Formula	Case	Method	Kinetic energy of F along the surface normal at t = 6.56 fs [eV]	Kinetic energy of F along the surface normal at t = 14.32 fs [eV]	Kinetic energy of F along the surface normal at t = 22.14 fs [eV]	Kinetic energy of F along the surface normal at t = 33.57 fs [eV]	Kinetic energy of F along the surface normal at t = 47.31 fs [eV]	Kinetic energy of F along the surface normal at t = 62.81 fs [eV]
fluorinated monoclinic ZrO2(-111), with 18.0 F per nm²	recoil ejection of F from the surface, kick along the outward normal to the F atom, which has 1 F-Zr bond to the surface and is outermost, 1.33 nm² cell at 0 K, one trajectory after a recoil of 7.175 eV	r2SCAN molecular dynamics	5.63	3.74	2.59	1.67	1.23	1.02